{"compound": "O interstitial in amorphous In2O3", "method": "HSE06 (relaxed in HSE06)", "remark": "a learned potential made the glass; not checked against measurements, and a related check on crystals missed", "standard deviation over sites of the effective correlation energy U [eV]": 0.34}
{"compound": "N vacancy near the interface of pseudomorphic Al0.25Ga0.75N on GaN(0001)", "system": "d = 3.6 Å from interface 2 into GaN, (000-1) N-face of GaN abutting Al0.25Ga0.75N, NN: 4 Ga", "method": "TASK", "remark": "one site in one model; shallow levels aren't counted", "stable defect charge at E_F − E_V = 0, with E_V that of GaN [e]": 1, "favored charge state under n-type-limit conditions, E_F = E_C of GaN [e]": -1}
{"compound": "beta-Si3N4", "space_group": "P63/m", "system": "P on Si's site next to P on Si's site, charge +1, spin 1/2, about C1 symmetry, nucleus: Si with 4 N at 1.73 to 1.76 Å, 2.94 Å from the atom with the most spin", "method": "PBEsol on HSE06 geometries", "remark": "this charge is never the stable one; the isotropic part lacks core polarization", "isotropic part of the ²⁹Si hyperfine tensor [MHz]": -25.3, "anisotropic ²⁹Si hyperfine constant b (A∥ = a + 2b) [MHz]": -0.84}
{"compound": "gas-phase reaction In(CH2SiMe3)Cl2 → InCl2 + CH2SiMe3", "method": "PBE0-D3(BJ)", "remark": "not checked against measurements", "ΔH_diss(298 K) of the bond [kJ/mol]": 260.9, "reaction entropy ΔS_r (298 K, 1 bar) [J/(mol K)]": 190}
{"compound": "CH2CO adsorbed on Ru(0001)", "method": "rev-vdW-DF2", "change in zero-point energy upon adsorption [eV]": 0.06, "net Bader charge of the adsorbate [e]": -0.66, "Δφ on adsorption at 1.02 nm² per adsorbate [eV]": -0.09, "maximum harmonic vibrational wavenumber of the adsorbate [1/cm]": 3044}
{"compound": "diamond-cubic Ge", "space_group": "Fd-3m", "system": "Cr on Ge's site, net spin 2 μB at charge 0 and 3 μB at charge -1", "method": "HSE06 hybrid DFT", "remark": "may be a broken-symmetry spin state; such values missed their lab check", "0 K emission peak width (FWHM) for capture of a VBM hole by the -1 charge state [eV]": 0.08}
{"compound": "amorphous InGaZnO4 with 6.9 OH per nm²", "system": "surface O atom (bonded to 2 H and 2 Zn; donating an H bond to F, donating an H bond to O; 0.1 Å below the adsorbate-free surface's top heavy atom) beside intact adsorbed MoF6, coverage 0.86 per nm²", "method": "r2SCAN on r2SCAN+rVV10 geometries", "remark": "one small patch, and a learned potential made the glass; the surface is metastable, as it has a lower form; at best metastable, as a reacted form is lower; a bond of the surface opens", "Bader effective charge of oxygen in the ground state [e]": -1.35, "final-state Bader charge of O, including the core-hole charge [e]": -1.09}
{"compound": "breakup of the free negative ion PdOF⁻ into PdF and O⁻ fragments", "method": "ωB97M-V//ωB97X-D3(BJ)", "remark": "not checked against measurements; unsure, as CCSD(T) disagrees", "dissociation energy D_0 [eV]": 4.02}
{"compound": "4-atom Mo cluster on hydroxylated monoclinic HfO2(-111), with 2.3 terminal OH and 2.3 bridging OH per nm²", "system": "most stable cluster geometry obtained, surface reaction not included", "method": "rev-vdW-DF2", "remark": "the same calculation in r2SCAN+rVV10 missed its lab check; rests on an intact structure that is metastable against reacting with the surface", "energy gain per atom on clustering of isolated adatoms (positive if clustering is favorable) [eV]": 2.27, "E/atom above the bulk metal [eV]": 2.67, "per-atom atomization energy of the supported cluster, to free atoms and the bare surface [eV]": 4.09, "E_frag (2 + 2 atoms, fragments adsorbed) [eV]": 2.83}
{"compound": "the reaction CoO(acac)* → CoO* + acac* on Co(0001)", "system": "acac: acetylacetonate", "method": "RPBE//rev-vdW-DF2", "remark": "this method puts whole depositions too far uphill", "reaction energy with each species adsorbed separately [eV]": 1.30}
{"compound": "isolated slab with 8 metal-atom layers built from bulk ferroelectric Pca21 ZrO2 in the (011) orientation", "system": "bulk P along [001], HCl surface density of 3 per 38 Å² on each of the two faces", "method": "one-shot HSE06 on r2SCAN+rVV10 orbitals and geometries", "remark": "not checked against measurements; includes the effect of the field from its faces' net charge; it may have no barrier to the lower form; rough, as the bare film leaves this phase; only metastable", "adsorption energy per HCl relative to the bare film (negative if favorable) [eV]": -0.872}
{"compound": "splitting of a free VOBr2 molecule into neutral VBr2 and O fragments", "method": "r2SCAN-D4//ωB97X-D3(BJ)", "remark": "not checked against measurements", "bond cleavage energy at 0 K [eV]": 6.23}